hexagonal MoAl₂ (space group P6₂22, No. 180), (0001) slab by r²SCAN → work function 4.3 eV
Sc2Ti2WIn (space group P4/mmm), (110) surface by GGA-PBEsol → work function 4.1 eV